Q: What does DD-PBE0 on HSE06 geometries give for B on Si's site next to Sc on Si's site in 4H-SiC (P63mc) (4H polytype, charge -1, spin 1/2, on the hexagonal site of Si and the quasi-cubic site of Si, about Cs symmetry, nucleus: Si with 4 C at 1.87 to 1.90 Å, 1.88 Å from the atom with the most spin, mean of 2 alike)?
A: The spin density integrated over the atom's Voronoi cell is 0.004 electrons.

Q: What does hybrid DFT (HSE06) give for N on O's site next to interstitial H in hexagonal La2O3 (P-3m1) (charge +1, spin 1/2, on the O site with 6 La at a mean 2.73 Å, about C1 symmetry, nucleus: La with 6 O at 2.30 to 2.78 Å and 1 N at 2.78 Å, 2.78 Å from the atom with the most spin) (remark: this charge is never the stable one)?
A: The spin density integrated over the atom's Voronoi cell is 0.012 electrons, the local s-channel spin population (PAW-sphere projection) is 0.001 electrons, the local p-channel spin population (PAW-sphere projection) is 0.008 electrons and the f-orbital spin population in the atom's PAW sphere is 0.001 electrons.